Computed values

* IrY₃O₆ (space group R3̄, No. 148), Mg in an interstitial position: r²SCAN, against HSE06's band edges donor transition level below the conduction band minimum 3.15 eV, defect acceptor level above the valence band edge 2.04 eV
* CdHg₂Te₂S (space group Cmc2₁, No. 36), Na in an interstitial position: a hydrogen-like model (on r²SCAN+rVV10's band mass) (remark: a hydrogen-like estimate) donor transition level below the conduction band minimum 0.00 eV, ionisation energy of the defect's deepest level with respect to the closer band edge 0.00 eV
* ordered Sc₀.₂₅Al₀.₇₅N (space group Cm, No. 8), Cu-on-Al substitution: r²SCAN, against HSE06's band edges donor transition level below the conduction band minimum 4.11 eV, defect acceptor level above the valence band edge 1.97 eV, ionisation energy of the defect's deepest level with respect to the closer band edge 1.97 eV, defect PL peak position 2.62 eV, classical barrier for nonradiative carrier capture 3.91 eV
* Y3Si6N11 (space group P4bm), interstitial Pd: r²SCAN, against HSE06's band edges donor transition level below the conduction band minimum 2.29 eV, ionisation energy of the defect's deepest level with respect to the closer band edge 2.02 eV
* ilmenite-type ZnGeO₃ (space group R3̄, No. 148), Zn self-interstitial: a hydrogen-like model (on r²SCAN's band mass) (remark: a hydrogen-like estimate) donor transition level below the conduction band minimum 0.02 eV, ionisation energy of the defect's deepest level with respect to the closer band edge 0.07 eV
* Cd₂Hg₂MgSe₅ (space group I4̄m2, No. 119), Cl in an interstitial position: r²SCAN+rVV10, against HSE06's band edges donor transition level below the conduction band minimum 0.25 eV, defect acceptor level above the valence band edge 0.73 eV, ionisation energy of the defect's deepest level with respect to the closer band edge 0.25 eV
* ordered Hg₀.₅Cd₀.₅Te (space group P4̄m2, No. 115), N in an interstitial position: r²SCAN+rVV10, against HSE06's band edges donor transition level below the conduction band minimum 0.27 eV, ionisation energy of the defect's deepest level with respect to the closer band edge 0.27 eV
* ZnBa₂O₃ (space group C2/c, No. 15), Ag in an interstitial position: r²SCAN, against HSE06's band edges donor transition level below the conduction band minimum 1.18 eV, defect acceptor level above the valence band edge 3.23 eV, ionisation energy of the defect's deepest level with respect to the closer band edge 1.18 eV
* Ge3SiO8 (space group P3221), interstitial Cu: r²SCAN, against HSE06's band edges donor transition level below the conduction band minimum 0.86 eV, ionisation energy of the defect's deepest level with respect to the closer band edge 1.74 eV
* Te₂SeO₇ (space group Pmn2₁, No. 31), Cr-on-Te substitution: r²SCAN+rVV10, against HSE06's band edges donor transition level below the conduction band minimum 3.45 eV, defect acceptor level above the valence band edge 1.38 eV, ionisation energy of the defect's deepest level with respect to the closer band edge 2.17 eV, defect PL peak position 0.00 eV, classical barrier for nonradiative carrier capture 0.01 eV
* TiMgN₂ (space group R3̄m, No. 166), C-on-N substitution: r²SCAN, against HSE06's band edges donor transition level below the conduction band minimum 1.06 eV, ionisation energy of the defect's deepest level with respect to the closer band edge 0.23 eV, carbon acceptor depth relative to the valence band edge 0.23 eV
* Be2SnSiAs4 (space group I-4), As on Sn's site: r²SCAN, against HSE06's band edges donor transition level below the conduction band minimum 0.57 eV, ionisation energy of the defect's deepest level with respect to the closer band edge 0.57 eV
* ilmenite-type TiZnO₃ (space group R3̄, No. 148), Cu-on-Zn substitution: r²SCAN, against HSE06's band edges donor transition level below the conduction band minimum 3.15 eV, defect acceptor level above the valence band edge 2.81 eV, ionisation energy of the defect's deepest level with respect to the closer band edge 1.96 eV
* β-SiB₃, Mn in an interstitial position: r²SCAN, against HSE06's band edges donor transition level below the conduction band minimum 0.32 eV, ionisation energy of the defect's deepest level with respect to the closer band edge 1.05 eV
* Ga₂Li₂TeSe₃ (space group C2, No. 5), H in an interstitial position: r²SCAN, against HSE06's band edges donor transition level below the conduction band minimum 1.38 eV, ionisation energy of the defect's deepest level with respect to the closer band edge 1.38 eV, defect acceptor level above the valence band edge 1.55 eV, defect formation energy of interstitial hydrogen in the +1 charge state for EF at the top of the valence band 0.48 eV
* Mg2SnGeP4 (space group I-4), Co on Ge's site: r²SCAN, against HSE06's band edges donor transition level below the conduction band minimum 1.68 eV, defect acceptor level above the valence band edge 0.89 eV, ionisation energy of the defect's deepest level with respect to the closer band edge 0.95 eV, defect PL peak position 1.14 eV, classical barrier for nonradiative carrier capture 1.77 eV
* Sc₄Ba₃O₉ (space group R3̄m, No. 166), K in an interstitial position: r²SCAN, against HSE06's band edges donor transition level below the conduction band minimum 0.67 eV, ionisation energy of the defect's deepest level with respect to the closer band edge 0.67 eV
* cubic InP (space group F4̄3m, No. 216), Pt-on-In substitution: r²SCAN+rVV10, against HSE06's band edges donor transition level below the conduction band minimum 0.90 eV, defect acceptor level above the valence band edge 0.89 eV, ionisation energy of the defect's deepest level with respect to the closer band edge 0.53 eV
* Ga₂Cu₂Te₃S (space group C2, No. 5), Ru-on-Cu substitution: r²SCAN+rVV10, against HSE06's band edges donor transition level below the conduction band minimum 0.83 eV, defect acceptor level above the valence band edge 0.65 eV, ionisation energy of the defect's deepest level with respect to the closer band edge 0.65 eV, defect PL peak position 0.61 eV, classical barrier for nonradiative carrier capture 0.44 eV
* SnPOF₇ (space group Pbca, No. 61), Sb-on-Sn substitution: r²SCAN+rVV10, against HSE06's band edges donor transition level below the conduction band minimum 2.82 eV, defect acceptor level above the valence band edge 4.21 eV, ionisation energy of the defect's deepest level with respect to the closer band edge 2.82 eV, defect PL peak position 2.01 eV, classical barrier for nonradiative carrier capture 0.47 eV
* ZnCd₅O₆ (space group C2/m, No. 12), Se in an interstitial position: a hydrogen-like model (on r²SCAN's band mass) (remark: a hydrogen-like estimate) donor transition level below the conduction band minimum 0.00 eV, ionisation energy of the defect's deepest level with respect to the closer band edge 0.06 eV
* TiGeO₄ (space group Cmmm, No. 65), Ru-on-Ti substitution: r²SCAN, against HSE06's band edges donor transition level below the conduction band minimum 1.48 eV, defect acceptor level above the valence band edge 2.19 eV, ionisation energy of the defect's deepest level with respect to the closer band edge 1.41 eV
* Mg3HgS4 (space group P-43m), interstitial Li: r²SCAN, against HSE06's band edges donor transition level below the conduction band minimum 0.11 eV, ionisation energy of the defect's deepest level with respect to the closer band edge 0.11 eV
* Al₁₄Ca₁₁O₃₂ (space group C2, No. 5), Au-on-Al substitution: r²SCAN, against HSE06's band edges donor transition level below the conduction band minimum 3.47 eV, defect acceptor level above the valence band edge 3.62 eV, ionisation energy of the defect's deepest level with respect to the closer band edge 1.43 eV